DFT results

At the DD-PBE0 on HSE06 geometries level, the Y–H complex (Y_Hf–Hᵢ) in baddeleyite-type hafnium oxide (charge -1, spin 1/2, about C1 symmetry, nucleus: Hf with 7 O at 2.12 to 2.24 Å and 1 H at 2.33 Å, with the most spin) (remark: this charge is never the stable one) shows a local spin population from Voronoi analysis of 0.302 electrons.

At the r2SCAN on HSE06 geometries level, a Si self-interstitial (Siᵢ) in 4H-silicon carbide (space group P6₃mc) (4H polytype, charge +1, spin 1/2, about C1 symmetry, nucleus: C with 5 Si at 1.86 to 2.04 Å, 2.0 Å from the atom with the most spin) (remark: this charge is never the stable one; probably depends on the cell's size; sensitive to the k-mesh) shows a local spin population from Voronoi analysis of 0.026 electrons.